Simulation summary

With RPBE, we obtain for the Σ3 (111)[1-10] symmetric tilt grain boundary in rock-salt TiN (remark: not checked against measurements) an E$_{GB}$ of 0.389 J/m².

With HSE06, we obtain for the Σ17 (530)/[001] symmetric tilt GB in B1-MgO (remark: not checked against measurements; a lower structure may exist) an E$_{GB}$ of 1.766 J/m².

Calculations on the (1 0 11) symmetric tilt grain boundary with tilt axis [010] in C11b MoSi$_2$ with RPBE (remark: not checked against measurements) yield an E$_{GB}$ of 2.005 J/m².

With PBEsol, we obtain for the Σ27 (115)[1-10] symmetric tilt grain boundary in CsCl-type IrAl (remark: not checked against measurements) an E$_{GB}$ of 1.407 J/m².

With PBEsol, we obtain for the Σ39 (752)[-111] symmetric tilt grain boundary in fcc Rh (remark: the same calculation in r2SCAN missed its lab check) an E$_{GB}$ of 1.747 J/m².

With HSE06, we obtain for the Σ17 STGB with boundary plane (530) and tilt axis [001] in cubic-diamond Si (remark: not checked against measurements) an E$_{GB}$ of 0.638 J/m².

With r2SCAN, we obtain for the Σ59 (7-13)[11-2] symmetric tilt grain boundary in diamond-cubic C (remark: not checked against measurements) an E$_{GB}$ of 4.537 J/m² and a volume expansion per unit grain boundary area of 0.23 Å.

With PBEsol, we obtain for the symmetrical tilt grain boundary (30$\bar{3}$4)[1$\bar{2}$10] in hcp rhenium (remark: the same calculation in r2SCAN missed its lab check; may depend on the cell's size) an E$_{GB}$ of 1.558 J/m².

Calculations on the Σ51 (772)[1-10] symmetric tilt grain boundary in bcc Mo with r2SCAN (remark: this method missed its lab check) yield an E$_{GB}$ of 2.039 J/m² and an areal excess volume of 0.27 Å.

Calculations on the (101)[010] symmetric tilt grain boundary in rutile SnO2 with HSE06 (remark: not checked against measurements) yield an E$_{GB}$ of 0.140 J/m².

Calculations on an asymmetric 82-degree grain boundary with boundary planes ($\bar{5}$ 5 $\bar{6}$) and (2 1 $\bar{1}$) in theta-phase CuAl$_2$ with PBEsol (remark: not checked against measurements; sensitive to the k-points) yield an E$_{GB}$ of 0.34 J/m².

With r2SCAN, we obtain for the Σ11 (77-1)/(-5-57)[1-10] asymmetric tilt grain boundary in fcc Ag (remark: this method missed its lab check; a lower structure may exist) an E$_{GB}$ of 0.441 J/m² and an areal excess volume of 0.28 Å.

With r2SCAN, we obtain for the symmetrical Σ = 9 [1$\bar{1}$0] (221) tilt boundary in f.c.c. Cu (remark: this method missed its lab check) an E$_{GB}$ of 0.876 J/m² and an areal excess volume of 0.25 Å.

Calculations on the Σ3 (771)/(113)[1-10] asymmetric tilt grain boundary in diamond-cubic Ge with PBEsol (remark: not checked against measurements; a lower structure may exist) yield an E$_{GB}$ of 0.281 J/m².

Calculations on the asymmetric 35.4° grain boundary (1 -4 1)/(-11 -4 5) (Σ27) in L12 Al3Li with PBEsol (remark: not checked against measurements) yield an E$_{GB}$ of 0.65 J/m².

With PBEsol, we obtain for the (31$\bar{4}$1) twin boundary in AlB$_2$-type TiB$_2$ (remark: not checked against measurements) an E$_{GB}$ of 3.656 J/m².